Compound	Case	Theory	Remark	Adsorption energy before reaction (negative if bound) [eV]	Reaction energy (from the separated reactants to the separated products) [eV]	Reaction energy (from the separated reactants to the adsorbed products, before desorption) [eV]	Desorption energy of the gaseous product [eV]
Si(001) surface with a 2×1 surface unit cell and H termination	reaction Ge2H6(g) + H* → GeH3* + GeH4(g) (exchange with a surface group; the molecule's Ge atom gives one of its own H atoms to the leaving group, and takes the surface's) at a surface Ge atom next to Ge, 2.36 nm² cell	HSE06-D3(BJ)//r2SCAN+rVV10	not checked against measurements	-0.54	-0.37	-0.69	0.32